First-principles data

| compound | symmetry | method | permittivity at 633 nm (ε1) | permittivity at 633 nm (ε2) |
|---|---|---|---|---|
| Ni5Zn3 | Cmmm | DFT-r2SCAN | -9.7 | 18 |
| Sc₂PTe | R3̄m | DFT-r2SCAN | 6.6 | 10 |
| Cu₉Mg₂Pr | P6₃/mmc | DFT-r2SCAN | -14 | 9.2 |
| Pd₅IrZr₆ | Immm | DFT-r2SCAN | -9.3 | 12 |
| HfScCa₂P₄ | P2/m | DFT-r2SCAN | 4.0 | 10 |
| PtLa₃Se₂ | Immm | r2SCAN+rVV10 | 2.5 | 5.1 |
| Sn₂ZnIrSr | P4/nmm | DFT-r2SCAN | 0.19 | 21 |
| Mo12PtSi3 | Pmmm | DFT-r2SCAN | -1.3 | 38 |
| Ni₉TiSc₂ | P4/mmm | DFT-r2SCAN | 0.05 | 48 |
| Al₈CuY₂ | P4/mmm | DFT-r2SCAN | 6.3 | 26 |
| Ir₂Rh₃Sr₂B₄ | Fmmm | DFT-r2SCAN | 6.0 | 19 |
| Al₇Ag₂Y₂Ca | R3̄m | DFT-r2SCAN | -0.23 | 28 |
| Sn₃Rh₂RuMg₃ | P6̄2m | DFT-r2SCAN | -0.86 | 15 |
| Al₃Cu₃Ni₂ | P6̄2m | DFT-r2SCAN | -6.3 | 24 |
| W₅Ti | Cmmm | DFT-r2SCAN | -1.2 | 24 |
| GaSiP₃ | Pnma | DFT-r2SCAN | 23 | 7.1 |
| MoNd₂C₂ | P4₂/mnm | DFT-r2SCAN | 2.6 | 15 |
| LaCaSr₂Te₄ | P2/m | r2SCAN+rVV10 | 4.6 | 0.55 |
| ZnAg₂ | P6̄2m | DFT-r2SCAN | -16 | 18 |
| SnAlAu₆ | C2/m | DFT-r2SCAN | -16 | 19 |
| CoGe₂ | Fm3̄m | DFT-r2SCAN | 3.6 | 15 |
| In₁₂PdLa₃ | P4/mmm | DFT-r2SCAN | -18 | 23 |
| Bi₂GaBa | P4/mmm | r2SCAN+rVV10 | -16 | 21 |
| BiPtCa | Pnma | DFT-r2SCAN | 6.1 | 16 |
| InMgCa₂ | Cmcm | DFT-r2SCAN | -10 | 12 |
| Sc2Cu2Sn | Cmmm | DFT-r2SCAN | -0.61 | 17 |
| ZrHfC₂ | P4/mmm | DFT-r2SCAN | 3.4 | 15 |
| Pt3CuBe2 | P4/mmm | DFT-r2SCAN | -0.91 | 20 |
| Sc3Sn | Pm-3m | DFT-r2SCAN | 3.6 | 15 |
| PdLa₆Se₅ | C2/m | r2SCAN+rVV10 | -0.60 | 2.9 |
| ZnPd₂Zr₃ | P4mm | DFT-r2SCAN | -0.84 | 22 |
| Hf4C3N | Pm-3m | DFT-r2SCAN | 3.7 | 8.8 |